## BaCl3 (P63/mmc)
LDA results
TD-DFT optical penetration depth δp at λ = 30.4 nm: 98.9 nm
TD-DFT optical penetration depth δp at λ = 58.4 nm: 6.0 nm
reflectivity at 30.4 nm (TDDFT): 0.62 %
reflectivity at 58.4 nm (TDDFT): 24.7 %
absorption length ratio L_abs(30.4 nm)/L_abs(58.4 nm): 16.6

## tetragonal RbHg2PBr2 (P-4m2, No. 115)
DD-RSH-CAM with spin-orbit coupling results
calculated band gap: 2.50 eV

## tetragonal Be2B (diberyllium boride) (P4/nmm, No. 129)
r2SCAN results
ΔEf: 0.22 eV atom⁻¹
experiment: Be2B (Fm-3m): formation enthalpy -16.7 kcal/mol (298 K)

## orthorhombic Pr3Ga5O12 (Pmc2_1, No. 26)
r2SCAN results
ΔEf: -2.62 eV atom⁻¹